DFT results

Zr₆SiBr₁₂(134̄1) surface [R3̄] by r2SCAN+rVV10 (remark: perhaps lowered by a distortion) -> surface energy 0.3 J m-2
HfRu₂Ta₃O₁₂(010) surface [Cmm2] by r2SCAN -> surface energy 1.3 J m-2
La₂In₃Pb₅(010) surface [Cmmm] by r2SCAN -> surface energy 0.3 J m-2
AgMg₂₆Se₂₆I(331) surface [F4̄3m] by r2SCAN (remark: may be polar) -> surface energy 0.7 J m-2
Th3Si4 [Immm], (112) surface by r2SCAN -> surface energy 1.1 J m-2
ZnIn2SnN4 [I-42m], (111) surface by r2SCAN+rVV10 -> surface energy 2.0 J m-2
AcInO3 [Pnma], (100) surface by r2SCAN -> surface energy 1.1 J m-2
SrYScHf₂N₅(0001) surface [R3m] by r2SCAN -> surface energy 1.2 J m-2
Be₁₉Sn₃Ge₂₀P₃₈(102) surface [P2] by r2SCAN (remark: may be polar) -> surface energy 1.1 J m-2
Ta₂O₅(101) surface [I4̄] by r2SCAN -> surface energy 1.0 J m-2
B20 CoSi(100) surface, non-spin-polarized by r2SCAN+rVV10 -> surface energy 2.4 J m-2
Sc₆Hf₂₁C₂₅(011̄2) surface [R3̄m] by PBEsol -> surface energy 1.9 J m-2
InSb₂Se₃S₃(112̄2) surface [P3̄m1] by r2SCAN+rVV10 -> surface energy 0.4 J m-2
Nb16Sn5C12 [P-6m2], (0001) surface by r2SCAN -> surface energy 0.2 J m-2
IrPt₃Si₂(210) surface [P4̄m2] by PBEsol -> surface energy 2.2 J m-2
AcTe₃(010) surface [Cmcm] by r2SCAN+D4 -> surface energy 0.2 J m-2
Mg₄Ag₃Tl(110) surface [P4/mmm] by r2SCAN -> surface energy 0.8 J m-2
YCoGa [Pnma], (201) surface by r2SCAN -> surface energy 1.5 J m-2
CaCd₃S₄(210) surface [Pm3̄m] by r2SCAN -> surface energy 0.6 J m-2
β-SeO₂(100) surface by r2SCAN+rVV10 (remark: may be polar) -> surface energy 1.5 J m-2
BaHf₂S₄(101) surface [P2₁/m] by r2SCAN -> surface energy 0.6 J m-2
BaSnO(001) surface [P4/nmm] by r2SCAN+rVV10 (remark: perhaps lowered by a distortion) -> surface energy 0.3 J m-2
Mg₃TeSe₂(123̄2) surface [P3̄m1] by r2SCAN -> surface energy 0.5 J m-2
Be₂GaPN₄(210) surface [Pc] by r2SCAN -> surface energy 2.1 J m-2
Ba4BiAuGa6Se10S6 [Pm], (012) surface by r2SCAN (remark: perhaps lowered by a distortion) -> surface energy 0.4 J m-2
LaLuSe₃(001) surface [Pnma] by r2SCAN+rVV10 -> surface energy 0.9 J m-2
ScZr₂SnN₂(202̄3) surface [P6₃/mmc] by r2SCAN -> surface energy 1.6 J m-2
MgCdS2 [Pna21], (120) surface by r2SCAN+rVV10 -> surface energy 0.6 J m-2
KNi₄O₈(0001) surface [R3̄m] by r2SCAN+U+rVV10 -> surface energy 0.4 J m-2
alpha-GeSe [Pnma], (301) surface by r2SCAN+D4 -> surface energy 0.3 J m-2
UNiSi₂(111) surface [Cmcm] by r2SCAN -> surface energy 1.7 J m-2
TcGa₃₁Sn₈Sb₁₆Te₇I(100) surface [Cm] by r2SCAN+rVV10 -> surface energy 0.6 J m-2